Q: What does DFT-r2SCAN give for LiEuP4O12 (C2/c)?
A: The conduction-band density-of-states effective mass is 24 m0, the conduction band effective density of states Nc at 300 K is 3e+21 cm^-3, the ΔE to next CB (same spin) is 0.00 eV, the opposite-spin CB edge relative to the overall CB minimum is 3.77 eV, the mh* is 33 m0 and the m*_DOS,h is 11 m0.

Q: What does DFT-r2SCAN give for LaTa2O5N (P1)?
A: The atomic volume is 13 A^3/atom.

Task: estimate the r2SCAN+U+rVV10 result for KZnMnCl5 (C2/c).
Answer: atomic volume 25 A^3/atom

Q: What does DFT-r2SCAN give for Gd5C6Cl3 (C2/m)?
A: The dNN(C–C) is 1.31 Å, the shortest Gd–C distance is 2.29 Å and the shortest Gd–Cl distance is 2.77 Å.

Q: What does r2SCAN+rVV10 give for Sn4SbTe3 (I4/mmm)?
A: The ħω_p (intraband, unscreened) is 4.18 eV, the minimum unscreened ħω_p over polarizations is 2.96 eV, the lowest plasmon energy ħω_pl is 14.86 eV, the Q_LSP (−ε′/ε″) at 633 nm is 0.62, the percentage of solar radiation absorbed by an opaque slab is 29 % and the daylight transmittance of a 10 nm film is 12 %.

Q: What does DFT-r2SCAN give for Li3Ca2PtO6 (C2/m)?
A: The magnitude of the Pt spin magnetic moment with spin-orbit coupling is 0.18 μ_B and the total ms (with SOC) is 0.51 μB per formula unit.

Task: estimate the DFT-r2SCAN result for YScAgAl (F-43m).
Answer: colour parameter L* 73, a* coordinate in CIELAB color space 5, CIE b* 5 and chroma C* 7

Q: What does DFT-r2SCAN give for Zr2As2TeS (Imm2)?
A: The density of states at the Fermi level with spin-orbit coupling is 0.06 per eV per atom.

Q: What does r2SCAN+rVV10 give for laitakarite (Bi4Se3) (R-3m)?
A: The stiffness coefficient c11 is 83.0 GPa, the stiffness coefficient c12 is 26.9 GPa, the stiffness coefficient c13 is 27.3 GPa, the stiffness coefficient c33 is 39.0 GPa, the stiffness coefficient c44 is 24.7 GPa and the stiffness coefficient c14 is 13.5 GPa.

Q: What does DFT-HSE06 give for Ba2ScGaO5 (Imma)?
A: The calculated energy gap is 4.4 eV.

Q: What does DFT-r2SCAN give for Y3RhGa5 (P-62m)?
A: The DOS at EF is 0.29 per eV per atom.

Task: estimate the r2SCAN+rVV10 result for HgBeTe2 (Pna2_1).
Answer: 5d orbital population per Hg atom (occupied states) 10, DOS-weighted average of E − E_VBM over occupied Hg 5d states -6.97 eV, 5s orbital population per Te atom (occupied states) 1.6, DOS-weighted average of E − E_VBM over occupied Te 5s states -11.36 eV, 5p orbital population per Te atom (occupied states) 4.5 and DOS-weighted average of E − E_VBM over occupied Te 5p states -2.62 eV